1. tetragonal In₂Al₃As₄P (#119): B1WC calculated direct gap E_g,dir 1.784 eV
2. cubic CsSrH₃ (#221): PBEsol K_0 21 GPa